When the (101) surface of Li2PdH4 (space group I4/mmm) (14.7 Å film) is calculated with SCAN, the electron affinity is 3.73 eV.
We ran PBEsol on a (1 1 0) slab of chalcopyrite silver gallium sulfide (8.0 Å thick) and found that its electron affinity is 4.21 eV.
When a sheet of W2S3Se (space group P21/m) (1 layer) is calculated with PBE+D3(BJ) (remark: doubtful), the electron affinity is 3.48 eV.
When a (11-20)-oriented film of Na2HCl (~7 Å slab cut parallel to {110} of the cubic parent structure, with I occupying the outermost Cl sites) is calculated with SCAN, the electron affinity is 1.66 eV.